Simulation summary

With r²SCAN, we obtain for Sc6C2SeS3 in C2/m a sulfur 3p band centre (filled states only, Fermi level at zero) of -4.79 eV.
With r2SCAN+rVV10, we obtain for monoclinic LaSb<sub>3</sub>Te<sub>6</sub> in P2<sub>1</sub>/m, no. 11 an enthalpy of formation of -0.55 eV/atom.
With r²SCAN, we obtain for ErTi2Ga4 in I4/mmm a bulk modulus B of 105 GPa.
Calculations on EuPdSbO6 in P-31c with r²SCAN yield a europium 5d occupation number per atom of 1.0, an occupied Eu 5d band centre relative to the VBM of -3.18 eV, a europium 4f occupation number per atom of 6.2, an occupied Eu 4f band centre relative to the VBM of -1.09 eV, a palladium 4d occupation number per atom of 7.8 and an occupied Pd 4d band centre relative to the VBM of -3.70 eV.
Calculations on orthorhombic PdCa<sub>3</sub> in Pnma, no. 62 with r²SCAN yield a bulk modulus B of 28 GPa.
With r²SCAN, we obtain for tetragonal Ag<sub>4</sub>YSr<sub>3</sub> in P4/mmm, no. 123 a real part of the dielectric constant at a wavelength of 633 nm of -0.12 and an ε<sub>2</sub> at 633 nm of 6.1.
With r²SCAN, we obtain for tetragonal SnNi<sub>6</sub>Si in P4/mmm, no. 123 an interband contribution to ε<sub>2</sub> at 3 eV of 8.4 and an interband contribution to ε<sub>2</sub> at 5 eV of 8.0.
With r²SCAN, we obtain for HfRh5P in P4/mmm a hafnium 5d occupation number per atom of 2.9, a hafnium 5d band centre (filled states only, Fermi level at zero) of -2.76 eV, a rhodium 4d occupation number per atom of 8.2, a rhodium 4d band centre (filled states only, Fermi level at zero) of -2.64 eV, a phosphorus 3p occupation number per atom of 3.4 and a phosphorus 3p band centre (filled states only, Fermi level at zero) of -5.33 eV.
Calculations on monoclinic potassium ytterbium double tungstate with r²SCAN yield an avg. Bader vol. (K) of 18.0 Å3, an avg. Bader vol. (Yb) of 12.0 Å3, an avg. Bader vol. (W) of 9.1 Å3 and an avg. Bader vol. (O) of 13.3 Å3.
With r²SCAN, we obtain for monoclinic Al<sub>2</sub>GaBiO<sub>6</sub> in C2/c, no. 15 an avg. Bader vol. (Bi) of 18.5 Å3, an avg. Bader vol. (Ga) of 9.4 Å3, an avg. Bader vol. (Al) of 3.4 Å3 and an avg. Bader vol. (O) of 15.2 Å3.
With r²SCAN, we obtain for tetragonal AlZr<sub>2</sub>Sc in I-4m2, no. 119 an enthalpy of formation of -0.25 eV/atom.
With r2SCAN+U, we obtain for Co4B6O13 in I-43m a magnitude of the B quadrupole coupling constant of 0.135 MHz and a highest nuclear quadrupole resonance frequency of boron of 0.067 MHz.
Calculations on CaYAgSe3 in C2/m with r2SCAN shifted to the HSE06 gap yield a computed excess of the optical onset over the energy gap of 0.74 eV, a direct absorption edge (α = 10 μm⁻¹) of 3.10 eV, a direct-transition absorption coefficient α(589 nm) of 0.77 per μm and an ideal solar cell efficiency for a 0.5 μm thick absorber with direct absorption only of 14.1 %.
Calculations on hexagonal GaZr<sub>2</sub>N in P6<sub>3</sub>/mmc, no. 194 with r²SCAN yield a zirconium 4d occupation number per atom of 2.8, a zirconium 4d band centre (filled states only, Fermi level at zero) of -2.87 eV, a gallium 4s occupation number per atom of 1.2, a gallium 4s band centre (filled states only, Fermi level at zero) of -6.20 eV, a gallium 4p occupation number per atom of 2.2 and a gallium 4p band centre (filled states only, Fermi level at zero) of -2.41 eV.
With r2SCAN+U, we obtain for orthorhombic CrBa<sub>2</sub>O<sub>4</sub> in Pnma, no. 62 a hole mass along the b-axis of 4.1 m0, an effective hole mass parallel to a of 20 m0 and an effective mass of holes in the c direction of 44 m0.
Calculations on Sr2VMoO6 in Cmmm with r2SCAN+U yield an enthalpy of formation of -2.79 eV/atom.
Calculations on orthorhombic MoSc<sub>3</sub>B<sub>7</sub> in Cmcm, no. 63 with r²SCAN yield a first-neighbor distance r(B–B) of 1.72 angstrom, a Mo–B nearest-neighbor distance of 2.27 angstrom and a Sc–B nearest-neighbor distance of 2.49 angstrom.
Calculations on orthorhombic ZnPt<sub>3</sub>Ba<sub>2</sub> in Pmm2, no. 25 with r²SCAN yield an average Ba Bader charge of 1.34 e, an average Pt Bader charge of -0.94 e and an average Zn Bader charge of 0.15 e.
Calculations on rhombohedral SrZnC<sub>2</sub>O<sub>6</sub> in R-3, no. 148 with HSE06 yield a computed minimum direct energy gap of 6.80 eV and a computed band gap including spin-orbit coupling of 6.10 eV.
Calculations on CsRbSnTe2Se in C2/m with r2SCAN+rVV10 yield an average Cs Bader charge of 0.80 e, an average Rb Bader charge of 0.81 e, an average Sn Bader charge of 0.94 e, an average Te Bader charge of -0.78 e and an average Se Bader charge of -1.00 e.
Calculations on triclinic Os<sub>2</sub>La<sub>10</sub>Br<sub>15</sub> in P-1, no. 2 with r2SCAN+rVV10 yield an opposite-spin valence band edge below the VBM of 0.13 eV and an opposite-spin conduction band edge above the CBM of 0.10 eV.
With r²SCAN, we obtain for orthorhombic NaRbGeO<sub>3</sub> in Pna2<sub>1</sub>, no. 33 an enthalpy of formation of -1.93 eV/atom.
With r2SCAN+rVV10, we obtain for rhombohedral ZrK<sub>2</sub>I<sub>6</sub> in R-3, no. 148 an average electron effective mass of 2.00 m0.
Calculations on orthorhombic PtRhRuTi in Pmmm, no. 47 with r²SCAN yield a R(450 nm) of 68 %, a R(550 nm) of 67 %, a R(633 nm) of 63 % and a R(650 nm) of 63 %.